K3BiSe4 in Cmmm by rev-vdW-DF2 (remark: doubtful) -> electronic density of states near the Fermi level (within about 0.2 eV) 0.390 states/eV per atom
Ti2VMo2 in R-3m by MACE-MPA-0 (machine-learned potential) -> bulk elastic modulus 158 GPa